DFT results

Calculations on a C atom (in C5HF6O2; bonded to 3 F and C; one of 2 alike) of reacted hexafluoroacetylacetone (enol) (split into C5HF6O2 (on Hf) and H (on O)) on hydroxylated monoclinic HfO2(001), with 7.6 bridging OH per nm² (coverage 0.95 per nm²) with PBEsol ΔSCF on r²SCAN+rVV10 geometries (remark: not checked against measurements; other products may be lower) yield a C 1s chemical shift relative to C bonded to 3 F and C in gas-phase Hhfac, mean of 2 such atoms of -1.64 eV. With r²SCAN ΔSCF on r²SCAN+rVV10 geometries, we obtain for a C atom (bonded to 3 H and N, and to W of the surface) of intact adsorbed Ta(NMe2)5 on adsorbate-free W (110) facet (surface concentration Γ = 0.88 nm⁻²) (remark: not checked against measurements; partly dissociated, with a bond stretched by over 18%; at best metastable, as a reacted form is lower) a C 1s XPS chemical shift vs. C bonded to 3 H and N in gas-phase Ta[N(CH3)2]5 (adsorbate-free surface work function added) of -0.47 eV, an initial-state part of the C 1s shift (relative to C bonded to 3 H and N in gaseous Ta(NMe2)5, after adding the adsorbate-free surface's work function) of 2.27 eV and a final-state (screening) part of the C 1s shift (relative to C bonded to 3 H and N in gaseous Ta(NMe2)5, after adding the adsorbate-free surface's work function) of -2.74 eV. Calculations on a C atom (in C4H12NSi; bonded to N and 3 C) of the adsorbed product of the step O-H* + SiH2(NHtBu)2 → O-SiH2(NHtBu)* + tBuNH2 on α-cristobalite SiO₂(101) slab with single (Q3) silanols at a coverage of 4.9 nm⁻² (surface concentration Γ = 0.61 nm⁻²) with r²SCAN ΔSCF on r²SCAN+rVV10 geometries (remark: not checked against measurements; the product may have lower forms) yield a core-level C 1s binding-energy shift (relative to C bonded to N and 3 C in gaseous SiH2(NHtBu)2) of 0.26 eV. With PBEsol ΔSCF on r²SCAN+rVV10 geometries, we obtain for a C atom (bonded to 3 H and C; C-C 1.52 Å) of intact adsorbed GaEt3 on hydroxylated monoclinic ZrO2(-111), with 4.5 bridging OH per nm² (coverage 0.75 per nm²) (remark: not checked against measurements; a bond of the surface opens) a C 1s XPS chemical shift vs. C bonded to 3 H and one C in gaseous TEGa of -0.98 eV. With PBEsol ΔSCF on r²SCAN+rVV10 geometries, we obtain for a C atom (bonded to O and Mo; one of 3 alike) of intact adsorbed Mo(CO)6 on adsorbate-free Pd (111) facet (surface concentration Γ = 0.95 nm⁻²) (remark: not checked against measurements; at best metastable, as a reacted form is lower) a C 1s core-level shift (work function of the adsorbate-free surface added) with respect to C bound to O and Mo in gaseous molybdenum hexacarbonyl of -2.20 eV. Calculations on a C atom (in C8H24N4Ta; bonded to 3 H and N; C-N 1.48 Å; one of 6 alike) of reacted Ta(NMe2)5 (split into C8H24N4Ta (on Al and N) and C2H6N (on Al)) on pristine AlN(101̄0) (surface concentration Γ = 0.59 nm⁻²) with HSE06 ΔSCF on r²SCAN+rVV10 geometries (remark: not checked against measurements; other products may be lower) yield a shift of the C 1s binding energy relative to C bonded to 3 H and N in gaseous Ta(NMe2)5 of 0.54 eV. Calculations on a C atom (bonded to 3 H and C; one of 4 alike) of intact adsorbed SiH3(NiPr2) on bare anatase TiO2(101) (coverage 0.86 per nm²) with HSE06 ΔSCF on r²SCAN+rVV10 geometries (remark: not checked against measurements) yield a chemical shift ΔEb of the carbon 1s binding energy relative to carbon bonded to 3 hydrogen atoms and to carbon in SiH₃(NiPr₂) vapour of -0.17 eV. Calculations on a C atom (in C2H5Zn; bonded to 3 H and C) of reacted ZnEt2 (split into C2H5Zn (on O) and C2H5 (on Al)) on bare amorphous Al2O3 (coverage 0.90 per nm²) with PBEsol ΔSCF on r²SCAN+rVV10 geometries (remark: not checked against measurements; one small patch, and a learned potential made the glass; other products may be lower) yield a core-level C 1s binding-energy shift relative to C bonded to 3 H and C in gaseous ZnEt2 of -0.28 eV. Calculations on a C atom (bonded to 4 Si at 1.79 to 1.86 Å; 2.5 Å from the defect's centre; 1.6 Å into the 4H-SiC from the interface at the Si face (0001) of 4H-SiC) at a C dangling bond (backed by three Si, a C adatom over a second-layer C) with N in place of the C (charge -1; spin moment 1 μB; 0.3 Å into the amorphous SiO2 from the interface at the Si face (0001) of 4H-SiC) in a stack of SiO₂ on the {0001} faces of 4H-SiC with PBEsol ΔSCF on HSE06 geometries (remark: atoms' shifts narrowly missed their lab check; one small model of the interface; the mean of any spin-split line; its carriers may lie in a trap of the stack's own; atoms move off their sites) yield a C 1s core-level shift relative to the mean binding energy inside defect-free 4H-SiC of -1.16 eV. With r²SCAN ΔSCF on r²SCAN+rVV10 geometries, we obtain for a C atom (in C4F5; bonded to 2 F and C) of reacted hexafluorobutadiene (split into C4F5 (on Mg and O) and F (on Mg)) on bare MgO(100) (coverage 0.71 per nm²) (remark: not checked against measurements; other products may be lower; less sure, as electrons probably drifted into a level that the hole pulls down) a chemical shift ΔEb of the carbon 1s binding energy relative to carbon bonded to 2 fluorine atoms and to carbon in C₄F₆ vapour of -1.67 eV and a ΔBE_final-state(C 1s) vs. C bonded to 2 F and C in C₄F₆(g) of -0.88 eV. Calculations on a C atom (in C8H23N2Si; bonded to 3 H and C; 3.9 Å above the adsorbate-free surface's top heavy atom; one of 2 alike) of reacted SiH2(NEt2)2 (turned into C8H23N2Si (with H from the slab, on Ru)) on Ru(0001)-(1×1)-H with H in all fcc hollows (surface concentration Γ = 0.63 nm⁻²) with RPBE ΔSCF on r²SCAN+rVV10 geometries (remark: not checked against measurements; other products may be lower; the hole is probably overscreened in this small cell) yield a core-level C 1s binding-energy shift (relative to C bonded to 3 H and C in gaseous SiH2(NEt2)2, after adding the adsorbate-free surface's work function) of -0.38 eV. Calculations on a Sc dopant on a Si site neighboring a F dopant on a C site in 4H-SiC (4H polytype, charge +2, on the C site with 4 Si at 1.88 to 1.90 Å and the Si site with 4 C at 1.88 to 1.89 Å, atom: C with 3 Si at 1.83 to 1.84 Å and 1 Sc at 2.08 Å, 2.1 Å from the defect) with PBEsol ΔSCF on r²SCAN geometries (remark: such values missed their lab check) yield a C 1s BE shift referenced to the same crystallographic site in the pristine host of -0.19 eV and a ΔEB(C 1s) relative to the perfect-crystal C site average of -0.22 eV. With HSE06 ΔSCF on r²SCAN+rVV10 geometries, we obtain for a C atom (in C5H15N2Sn; bonded to 3 H and N; one of 4 alike) of the adsorbed product of the step O-H* + SnMe(NMe2)3 → O-SnMe(NMe2)2* + HNMe2 on hydroxylated (0001) surface of wurtzite ZnO with 5.6 bridging OH groups per nm² (surface concentration Γ = 0.92 nm⁻²) (remark: not checked against measurements; the slab has an unscreened polarization field; the product may have lower forms) a core-level C 1s binding-energy shift (relative to C bonded to 3 H and N in gaseous SnMe(NMe2)3) of -1.93 eV. Calculations on a C atom (in C8H21N3Ta; bonded to 2 H, N and C; one of 2 alike) of the adsorbed product of the step N-Ta(NtBu)(NEt2)2* + NH3 → N-Ta(NtBu)(NH2)(NEt2)* + HNEt2 (earlier: Ta(NtBu)(NEt2)3 binds at N-H and loses NEt2 as HNEt2) on β-Si₃N₄(0001) surface with 6.0 NH₂ and 6.0 NH groups per nm² (surface concentration Γ = 0.67 nm⁻²) with HSE06 ΔSCF on r²SCAN+rVV10 geometries (remark: not checked against measurements; the product may have lower forms) yield a core-level C 1s binding-energy shift (relative to C bonded to 2 H, N and C in gaseous Ta(NtBu)(NEt2)3, a mean over 6 such atoms) of -0.73 eV. With PBEsol ΔSCF on r²SCAN+rVV10 geometries, we obtain for a C atom (bonded to 3 H and N; one of 6 alike) of intact adsorbed SiH(NMe2)3 on pristine NiAl(110) (surface concentration Γ = 1.08 nm⁻²) (remark: not checked against measurements; at best metastable, as a reacted form is lower; the hole is probably overscreened in this small cell) a C 1s CLS (ref.: C bonded to 3 H and N in SiH(NMe2)3 gas, WF of adsorbate-free surface added) of -0.15 eV. With PBEsol ΔSCF on r²SCAN+rVV10 geometries, we obtain for a C atom (bonded to 3 H and N; C-N 1.47 Å; one of 4 alike) of intact adsorbed Sn(NMe2)4 on TiSi₂(001) (Strukturbericht C54, clean surface) (surface concentration Γ = 0.64 nm⁻²) (remark: not checked against measurements; the thin slab distorts; the surface is metastable, as it has a lower form; partly dissociated, with a bond stretched by over 18%; at best metastable, as a reacted form is lower) a C 1s BE shift vs. C bonded to 3 H and N in Sn(NMe2)4(g) (WF of adsorbate-free surface added) of -1.72 eV. Calculations on a C atom (bonded to 3 H and B, and to Ni of the surface) of intact adsorbed BMe3 on bare NiSi(010), in the setting Pnma, whose b is the shortest axis (coverage 0.89 per nm²) with RPBE ΔSCF on r²SCAN+rVV10 geometries (remark: not checked against measurements; the thin slab distorts; the surface is metastable, as it has a lower form) yield a core-level C 1s binding-energy shift (relative to C bonded to 3 H and B in gaseous BMe3, after adding the adsorbate-free surface's work function) of -1.25 eV. Calculations on a C atom (bonded to 3 H and C) of intact adsorbed Pt(MeCp)Me3 on pristine RuAl(110) (surface concentration Γ = 1.00 nm⁻²) with RPBE ΔSCF on r²SCAN+rVV10 geometries (remark: not checked against measurements; partly dissociated, with a bond stretched by over 18%; at best metastable, as a reacted form is lower) yield a core-level C 1s binding-energy shift (relative to C bonded to 3 H and C in gaseous Pt(MeCp)Me3, after adding the adsorbate-free surface's work function) of -1.68 eV. With PBEsol ΔSCF on r²SCAN+rVV10 geometries, we obtain for a C atom (bonded to 2 H and 2 C; one of 2 alike) of intact adsorbed BuNH2 on silicon (100) surface in the 2×1 reconstruction with one chlorine atom bonded to each dimer atom (surface concentration Γ = 0.85 nm⁻²) (remark: not checked against measurements) a core-level C 1s binding-energy shift (relative to C bonded to 2 H and 2 C in gaseous BuNH2, a mean over 2 such atoms) of 0.26 eV. Calculations on a C atom (in C9H24HfN3; bonded to 3 H and N; one of 3 alike) of the adsorbed product of the step Si-H* + Hf(NEtMe)4 → Si-Hf(NEtMe)3* + HNEtMe on Si₀.₅Ge₀.₅(100)-(2×1) with the dangling bond of every dimer atom saturated by one H (surface concentration Γ = 0.82 nm⁻²) with r²SCAN ΔSCF on r²SCAN+rVV10 geometries (remark: not checked against measurements; one random arrangement of the alloy; the product may have lower forms) yield a core-level shift of C 1s, referenced to C bonded to 3 H and N in isolated Hf(NEtMe)4, mean of 4 such atoms of -0.49 eV, an initial-state term of the C 1s BE shift, ref. C bonded to 3 H and N in gaseous Hf(NEtMe)4 (average of 4 such atoms) of 1.01 eV and a final-state effect on the carbon 1s binding-energy shift relative to carbon bonded to 3 H and N in gas-phase Hf(NEtMe)4, averaged over 4 such sites of -1.50 eV. With PBEsol ΔSCF on r²SCAN+rVV10 geometries, we obtain for a C atom (bonded to H, C and N; one of 2 alike) of intact adsorbed 1,3-dimethylimidazol-2-ylidene on bare Co(0001) (coverage 1.19 per nm²) (remark: not checked against measurements; the hole is probably overscreened in this small cell; a charge-transfer final state, so the main line may lie higher) a core-level C 1s binding-energy shift (relative to C bonded to H, C and N in gaseous IMe, after adding the adsorbate-free surface's work function) of 0.04 eV. Calculations on a C atom (in C4H10O3P; bonded to 2 H and 2 C; one of 2 alike) of reacted BuPO3H2 (split into C4H10O3P (on Mo) and H (on O)) on Mo(110), with half a layer of O in threefold hollows (2×1) (coverage 0.55 per nm²) with RPBE ΔSCF on r²SCAN+rVV10 geometries (remark: not checked against measurements; other products may be lower) yield a core-level C 1s binding-energy shift (relative to C bonded to 2 H and 2 C in gaseous BuPO3H2, a mean over 2 such atoms, after adding the adsorbate-free surface's work function) of -0.53 eV. Calculations on a C atom (in C4H12NSi; bonded to 3 H and Si) of reacted SiMe2(NMe2)2 (split into C4H12NSi (on Ta) and C2H6N (on Ta)) on bare θ-TaN(0001), ending in Ta (surface concentration Γ = 1.12 nm⁻²) with r²SCAN ΔSCF on r²SCAN+rVV10 geometries (remark: not checked against measurements; the surface is metastable, as it has a lower form; other products may be lower; the hole is probably overscreened in this small cell) yield an EB(C 1s) + Φ(adsorbate-free surface) − EB(C 1s, C bonded to 3 H and Si in SiMe2(NMe2)2 gas) of -0.01 eV and a final-state (screening) part of the C 1s shift (relative to C bonded to 3 H and Si in gaseous SiMe2(NMe2)2, after adding the adsorbate-free surface's work function) of -2.19 eV. With r²SCAN ΔSCF on r²SCAN+rVV10 geometries, we obtain for a C atom (bonded to H and 2 C, and to Ge of the surface) of intact adsorbed Pt(MeCp)Me3 on pristine p(2×2)-reconstructed Ge(100) with buckled dimers (surface concentration Γ = 0.78 nm⁻²) (remark: not checked against measurements; partly dissociated, with a bond stretched by over 18%; at best metastable, as a reacted form is lower) a core-level C 1s binding-energy shift (relative to C bonded to H, 2 C and Pt in gaseous Pt(MeCp)Me3, 1.41, 1.43 and 2.33 Å from its heavy neighbours) of -1.04 eV, an initial-state part of the C 1s shift (relative to C bonded to H, 2 C and Pt in gaseous Pt(MeCp)Me3, 1.41, 1.43 and 2.33 Å from its heavy neighbours) of 0.64 eV and a final-state (screening) part of the C 1s shift (relative to C bonded to H, 2 C and Pt in gaseous Pt(MeCp)Me3, 1.41, 1.43 and 2.33 Å from its heavy neighbours) of -1.68 eV. Calculations on a C atom (in C5H7O2, which has no bond to the surface; bonded to H and 2 C) of reacted acetylacetone (enol) (split into C5H7O2 (with no bond to the surface) and H (on N)) on GaN(101̄0) with one NH₂ on each surface Ga atom and one H on each surface N atom (surface concentration Γ = 1.01 nm⁻²) with HSE06 ΔSCF on r²SCAN+rVV10 geometries (remark: not checked against measurements; other products may be lower) yield a C 1s core-level shift with respect to the C bound to H and 2 C atoms in gaseous Hacac of -2.08 eV. With r²SCAN ΔSCF on r²SCAN+rVV10 geometries, we obtain for a C atom (in C6H5CoO; bonded to H, 2 C and Co; one of 5 alike) of the adsorbed product of the step CoCp(CO)2 → Co(C5H5)(CO)* + CO* on pristine TiN(100) (surface concentration Γ = 0.86 nm⁻²) (remark: not checked against measurements; the product may have lower forms) a core-level C 1s binding-energy shift (relative to C bonded to H, 2 C and Co in gaseous CoCp(CO)2, after adding the adsorbate-free surface's work function) of -3.51 eV, an initial-state part of the C 1s shift (relative to C bonded to H, 2 C and Co in gaseous CoCp(CO)2, after adding the adsorbate-free surface's work function) of -1.51 eV and a final-state (screening) part of the C 1s shift (relative to C bonded to H, 2 C and Co in gaseous CoCp(CO)2, after adding the adsorbate-free surface's work function) of -2.00 eV.